First-principles data

B1 cadmium(II) oxide; r2SCAN+rVV10; density ρ 8.173 g/cm³; mean NN distance 2.354 Å; cell length a 4.708 Å; Cd-site bond length averaged over the 4 nearest neighbours 2.354 Å [experiment: density = 8.15 g/cm³ (293 K, crystalline), a = 4.695 Å (298 K)]
LaIr3Ni2 in P6/mmm; MACE-MPA-0 (machine-learned potential) (remark: without LO-TO splitting); highest phonon wavenumber at q = 0 (without LO–TO splitting) 258 1/cm
GeIn2Te4 in No. 82; M06-2X; calculated bandgap energy 3.04 eV
Zr3TiNb2Ge4 in Amm2; PET-MAD-S 1.6 (machine-learned potential); lowest Γ-point phonon frequency excluding acoustic modes (imaginary reported as negative) 107.4 1/cm
Mo2Ru7Co intermetallic in No. 156; DFT-PBEsol; near-Fermi-level density of states (DOS, window half-width ≈ 0.2 eV) 0.935 states/eV per atom; spin polarisation in the vicinity of the Fermi level -2.39 %; maximum site-projected spin moment 0.508 μ_B
Ga6N2P3As in No. 8; DFT-r2SCAN; mean first-shell distance at the Ga site 2.134 Å
Ir4SiGe in No. 31; SevenNet-0 (machine-learned potential) (remark: doubtful: it relaxed to a cell whose proportions differ from the given one's by over 8%); volume per atom 14.6 Å^3/atom
hexagonal tungsten disilicide, +1% uniaxial strain along [0001]; vdW-DF3-opt1 (remark: doubtful: the gap is so narrow that the bands may be crossed or inverted); calculated bandgap energy 0.05 eV [experiment: WSi2 (hexagonal, P6222): band gap = 0.4 eV (film, resistivity vs temperature)]